First-principles data

[HSE06-D3(BJ) on r2SCAN+rVV10 geometries] one S atom on free-standing monolayer h-BN with a four-atom hole (one B and its three neighbours) (remark: r2SCAN+rVV10 missed the one such barrier measured; bonds of the sheet break open; partly strain, at r2SCAN+rVV10's lattice constant): transition-state energy E_TS for penetration (isolated-atom reference) = -5.25 eV, relative energy of the penetration transition state, pristine-sheet adatom reference = -4.48 eV
[r2SCAN+rVV10] single Re atom on freestanding 1H-MoSe2 monolayer with two adjacent Se column vacancies (four Se atoms missing) (remark: this method missed its lab check; the saddle is unconfirmed): relative energy of the permeation transition state (reference: isolated atom) = -5.37 eV, formation energy of the pass-through transition state, referenced to bulk Re = 2.59 eV, transition-state energy of through-layer migration, adatom on the pristine layer as reference = -4.06 eV
[r2SCAN+rVV10] Sc adatom on a free-standing 1T-HfSe2 monolayer with a nearest-neighbour Se divacancy across the layer, one vacancy in the top and one in the bottom face (remark: this method missed its lab check; may not be converged; the empty opening is metastable): relative energy of the permeation transition state (reference: isolated atom) = -2.78 eV, formation energy of the pass-through transition state, referenced to bulk Sc = 1.41 eV, transition-state energy of through-layer migration, adatom on the pristine layer as reference = 1.16 eV
[r2SCAN+rVV10] Ga adatom on free-standing 1T-phase PtSe2 monolayer with a single Pt monovacancy (remark: this method missed its lab check): relative energy of the permeation transition state (reference: isolated atom) = -2.11 eV, formation energy of the pass-through transition state, referenced to bulk Ga = 0.92 eV, transition-state energy of through-layer migration, adatom on the pristine layer as reference = -0.35 eV
[r2SCAN+rVV10] one Nb atom on free-standing monolayer InSe with one Se vacancy in the upper face (remark: this method missed its lab check; the highest hop lies on one face, not in the crossing): relative energy of the permeation transition state (reference: isolated atom) = -2.18 eV, formation energy of the pass-through transition state, referenced to bulk Nb = 4.58 eV, transition-state energy of through-layer migration, adatom on the pristine layer as reference = 0.19 eV
[r2SCAN+rVV10] system of one F atom and a single unsupported 1H-WSe2 sheet without defects (remark: r2SCAN+rVV10 missed the one such barrier measured): transition-state energy E_TS for penetration (isolated-atom reference) = 1.55 eV, transition-state energy for passing through the sheet, relative to ½ F2 = 2.40 eV
[rev-vdW-DF2 on r2SCAN+rVV10 geometries] one H atom on free-standing graphene with a Stone-Wales defect (remark: r2SCAN+rVV10 missed the one such barrier measured; bonds of the sheet break open; partly strain, at r2SCAN+rVV10's lattice constant): transition-state energy E_TS for penetration (isolated-atom reference) = 1.11 eV, transition-state energy for passing through the sheet, relative to ½ H2 = 3.53 eV, relative energy of the penetration transition state, pristine-sheet adatom reference = 2.06 eV
[rev-vdW-DF2 on r2SCAN+rVV10 geometries] one N atom on free-standing graphene with a divacancy whose 4 rim atoms each carry one H (remark: r2SCAN+rVV10 missed the one such barrier measured; partly strain, at r2SCAN+rVV10's lattice constant): transition-state energy E_TS for penetration (isolated-atom reference) = -0.52 eV, transition-state energy for passing through the sheet, relative to ½ N2 = 4.60 eV, relative energy of the penetration transition state, pristine-sheet adatom reference = 0.27 eV